Calculated properties

Task: estimate the DFT-HSE06 result for Ba2Sr2Mg4Si3Ge in I4mm.
Answer: density of states within about 0.4 eV of the Fermi energy 0.070 states/eV per atom and ΔH_mix relative to BaSrMg2Si2 (P4mm) and BaSrMg2Ge2 (P4mm) -0.335 meV per atom

Q: What does HSE06+D3(BJ) give for ordered TaSnS3.5Se0.5 in #156?
A: The density of states within about 0.4 eV of the Fermi energy is 0.235 states/eV per atom, the Voigt–Reuss–Hill shear modulus is 33.16 GPa, the VRH-averaged elastic modulus E is 81.74 GPa, the second-order elastic constant C11 is 161.6 GPa, the second-order elastic constant C12 is 45.38 GPa and the second-order elastic constant C13 is 15.78 GPa.